DFT results

ωB97M-V/SMD//B3LYP-D4 run on silicon nitride cluster model SiF3-N(SiH3)2 in the second intermediate state of its Si–N bond-breaking reaction with HF in water, 2 further explicit waters, etchant at 1 mol/L, associative path; at this point: adduct finished: Si-N Wiberg bond order (bond to the leaving group) = 0.47, intrinsic atomic orbital charge on the central Si = 2.05 e, intrinsic atomic orbital charge on the leaving N = -1.12 e
ωB97M-V/SMD//B3LYP-D4 run on the second transition state in the aqueous cleavage of the Si-N bond of SiF3-NHSi(OH)3 (a cluster model of silicon nitride) by H3PO4, 3 further explicit waters, etchant at 1 mol/L, associative path; at this point: H transfer finished: Si-N Wiberg bond order (bond to the leaving group) = 0.62, intrinsic atomic orbital charge on the central Si = 2.00 e, intrinsic atomic orbital charge on the leaving N = -1.10 e